{"compound": "MnP-type PtGe", "space_group": "Pnma", "system": "(100) surface, 5.8 Å film", "method": "PET-OMat-S (machine-learned potential)", "surface energy per unit area [J/m²]": 1.1}
{"compound": "PtNiSi2", "space_group": "No. 31", "system": "(010) face, 10.8 Å thin film", "method": "PBE", "surface energy per unit area [J/m²]": 1.7}
{"compound": "Cs3BrI2", "space_group": "P4/mmm", "system": "(110) surface, 9.4 Å film", "method": "RPBE", "remark": "doubtful: it includes the strain energy of another functional's geometry", "surface energy per unit area [J/m²]": 0.0}
{"compound": "pyrite-type CdS2", "system": "(001) face, 9.4 Å thin film", "method": "PBE", "surface energy per unit area [J/m²]": 0.3}